DFT results

crystal; space group; system; method; remark; result
Co4 Sc1 Zn1; F-43m; uniaxial [111] strain of +4.5%; rev-vdW-DF2; -; "density of states within about 0.2 eV of the Fermi level 1.271 states/eV per atom; spin polarisation near the Fermi level -64.00 %; largest spin moment on one atom 1.257 μB; energy relative to the unstrained cell 11.75 meV/atom; uniaxial stress, positive in tension 6.691 GPa"
N1 Ni3 Sn1; Pm-3m; -; DFT-LDA; -; density of states within about 0.2 eV of the Fermi level 0.764 states/eV per atom
Li1 Rh1 Sn1 Zr1; F-43m; -2.25% (001) biaxial strain; SevenNet-l3i5 (machine-learned potential); -; "energy relative to the unstrained cell 2.225 meV/atom; mean in-plane stress, positive in tension -0.883 GPa"
HfAg5; P4/mmm; -; DFT (PBEsol); -; "lowest optical phonon at the zone centre (negative if imaginary) 58.20 cm⁻¹; resistivity from phonons at 300 K (in the basal plane) 15.85 μΩ cm; resistivity from phonons at 300 K (along c) 22.23 μΩ cm; electron-phonon coupling constant λ 0.613; electrons' mean free path at 300 K 8.334 nm"
HfNi2Si2; I4/mmm; -; AM05; -; volume 13.2 Å³/atom
As2 Ga7 P3 Sb2; R3m; -; AK13; doubtful: the gap is so narrow that the bands may be inverted; hole mass (harmonic mean over directions) 0.216 m_e
Mn1 Ni7; Fm-3m; -; r2SCAN+rVV10; -; energy of formation -0.09 eV/atom
As1 Na1 Se2; R3m; -; PET-OMAD-S (machine-learned potential); -; lowest optical phonon at the zone centre (negative if imaginary) 68.39 cm⁻¹
C1 F1 O3 Tl3; P63/m; -; DFT (r2SCAN); -; mean electron mass 0.82 m_e
CsRb3Au2Bi2; Pm; -; DFT (r2SCAN); -; "density 6.075 g/cm³; mean distance to the nearest neighbour 3.178 Å; lattice constant a 6.677 Å; lattice constant b 7.234 Å; lattice constant c 7.254 Å; β of the conventional cell 110.4 °"
O5 V1 W1; P4/n; -; DFT (PBEsol); doubtful: it includes the strain energy of another functional's geometry; energy of formation -2.27 eV/atom
C1 Cr1 Fe2 Sn1; P4/mmm; -; PET-OMat-S (machine-learned potential); -; energy of formation 0.02 eV/atom
B1 F1 Te1; R3m; -; r2SCAN+rVV10; -; hole mass (harmonic mean over directions) 0.255 m_e
CaYGe2; Amm2; -; DFT (PBEsol); without LO-TO splitting; top optical phonon 226 cm-1
Mg1 Ni2 Zr1; Fm-3m; applied [001]–[110] shear of +2.25%; DFT (r2SCAN); -; "density of states within about 0.2 eV of the Fermi level 0.689 states/eV per atom; mean Fermi velocity 4.791 10⁵ m/s; energy relative to the unstrained cell 1.631 meV/atom; shear stress 1.506 GPa"
Ba1 P1 Rb1; P63/mmc; -; DFT (r2SCAN); -; mean electron mass 0.34 m_e
Ta4 W5; P-3m1; -; DFT (r2SCAN); -; "lattice constant a 4.551 Å; lattice constant c 8.366 Å; density 18.18 g/cm³; mean distance to the nearest neighbour 2.739 Å"
Al3 Ga2 In1 P6; P-4m2; pressure: 0.5 GPa; hybrid DFT (HSE06); -; theoretical smallest direct gap 2.326 eV
Be1 Mg2 P2; P3m1; -; MN15; -; theoretical band gap 3.02 eV
C1 La1 N2 O2 Y1; P3m1; pressure: 5 GPa; hybrid DFT (HSE06); -; lowest optical phonon at the zone centre (negative if imaginary) 106.5 cm⁻¹
Mn3 Ni6 Pd2 Pt1; C2/m; -; HSE03; doubtful: the cell isn't fully relaxed; volume 13.5 Å³/atom
Ca2 Li1 N1 Sr1; P4/mmm; -; DFT (PBEsol); -; theoretical band gap 0.00 eV
Cu1 Ga2 Sc1; R-3m; -; MS2; -; "density of states within about 0.2 eV of the Fermi level 0.382 states/eV per atom; mean Fermi velocity 6.590 10⁵ m/s"
ordered Cd0.8Zn0.2Te; R3m; -; rVV10; doubtful: it includes the strain energy of another functional's geometry; energy of formation -0.38 eV/atom
Ga1 Hf3 In2 Ru6; Immm; -; r2SCAN+SOC; -; volume 16.1 Å³/atom
Ba1 Mg2 P2; P-3m1; -; PBEsol on HSE06 bands + spin-orbit coupling; -; "electron mobility at 300 K (mean over directions) 79.33 cm²/(V s); electron mobility at 300 K (in the basal plane) 101.0 cm²/(V s); electron mobility at 300 K (along c) 35.96 cm²/(V s); hole mobility at 300 K (mean over directions) 43.99 cm²/(V s); hole mobility at 300 K (in the basal plane) 49.10 cm²/(V s); hole mobility at 300 K (along c) 33.75 cm²/(V s)"
Cu1 Ru1; Amm2; -; DFT (PBEsol); without LO-TO splitting; top optical phonon 259 cm-1
Ti3RuAg4; P4/mmm; -; DFT (PBEsol); -; "elastic constant C44 55.25 GPa; largest spin moment on one atom 0.496 μB"
chalcopyrite CdSiP2; -; -1% (100) biaxial strain; DFT (PBEsol); -; lowest optical phonon at the zone centre (negative if imaginary) 62.56 cm⁻¹
Ag1 Pt5 Si1; P4/mmm; -; DFT (r2SCAN); -; density of states within about 0.2 eV of the Fermi level 0.693 states/eV per atom
Cu8 Rh1; I4/mmm; -; DFT (PBEsol); without LO-TO splitting; top optical phonon 244 cm-1
ordered AlP0.5As0.25Sb0.25; Amm2; -0.75% (001) biaxial strain; DFT (PBEsol); without LO-TO splitting; top optical phonon 417 cm-1